Calculated properties

| formula | space group | system | expt. | theory | remark | result |
|---|---|---|---|---|---|---|
| chalcopyrite copper gallium sulfide | I-42d | - | band gap 2.5 eV (chalcopyrite) | LDA | - | calculated energy gap 0.68 eV |
| MgZnC3 | P2/m | 1/1 superlattice | - | vdW-DF2 | - | average volume per atom 13.0 Å³/atom |
| AuAg2S2 | I4/mmm | - | - | AM05 | doubtful: it includes the strain energy of another functional's geometry | formation energy from the elements 0.03 eV atom⁻¹ |
| SnGe4C | Cm | - | - | r²SCAN | - | formation energy from the elements 0.38 eV atom⁻¹ |
| Zr4Ni | I4/m | - | - | PBEsol | - | N(E) within ~0.4 eV of EF 1.251 states/eV per atom |
| Ba2Ag4Zn2SiGe | Pmn2_1 | 2/2 superlattice | - | PBEsol | - | calculated energy gap 0.00 eV |
| TiAg3 | Pmmn | - | - | r²SCAN | - | mass per unit volume 9.136 g/cm³; average nearest-neighbor distance 2.817 Å; unit-cell edge length a 4.726 Å; unit cell dimension b 5.861 Å; cell parameter along the c axis 4.875 Å; mean bond length at the Ag site for 12-fold coordination 2.880 Å |
| LaPd2SbAs | P4/nmm | - | - | PET-OMat-S (machine-learned potential) | - | elastic stiffness c44 13.72 GPa; highest zone-center phonon frequency of the computed cell 210.4 cm-1; Poisson's ratio (Voigt–Reuss–Hill average) 0.405; polycrystalline longitudinal sound velocity 3.856 km/s; S-wave velocity of the polycrystalline material 1.538 km/s; elastic-constant Debye temperature TD 186.1 K |
| ordered Mo0.5W0.5N2 | P-6m2 | 1/1 superlattice | - | r²SCAN | - | directional harmonic mean hole mass ⟨1/mh*⟩⁻¹ 0.425 m0 |
| Ca2Mn2SbAsH2 | P4mm | 1/1 superlattice | - | SCAN+rVV10 | not the ground state; doubtful: it includes the strain energy of another functional's geometry | formation energy from the elements -0.58 eV atom⁻¹ |
| BaIrS2 | Cmcm | - | - | r²SCAN | - | N(E) within ~0.4 eV of EF 0.440 states/eV per atom |
| titanium monoselenide | P-6m2 | - | - | PBEsol+DMFT | - | largest paramagnetic-state d-shell local moment at long times 0.061 μB; maximum equal-time d-shell moment 1.618 μB; mass enhancement m*/m 1.233 |
| CsAlBiH | P3m1 | - | - | PBEsol | - | elastic stiffness c33 29.64 GPa; elastic stiffness c44 14.18 GPa; Poisson's ratio (Voigt–Reuss–Hill average) 0.251; polycrystalline longitudinal sound velocity 2.893 km/s; S-wave velocity of the polycrystalline material 1.669 km/s; elastic-constant Debye temperature TD 178.8 K |
| YbPd2Pt | P4/mmm | - | - | HSE06 | doubtful: it includes the strain energy of another functional's geometry | formation energy from the elements -0.63 eV atom⁻¹ |
| AgAuGa2S4 | P2221 | 2 + 2 superlattice | - | PBEsol | doubtful: the gap is so narrow that the bands may be inverted | directional harmonic mean hole mass ⟨1/mh*⟩⁻¹ 0.169 m0 |
| HfTaW2Si2 | Fmm2 | - | - | r²SCAN | - | formation energy from the elements -0.38 eV atom⁻¹ |